[r²SCAN] filled skutterudite CaFe4Sb12, Cd substitutional on Sb (CdSb), 1-in-24 replacement (remark: doubtful: the cells may be in different spin or electronic states, so their differences needn't come from the stated change): substitutional energy = 0.95 eV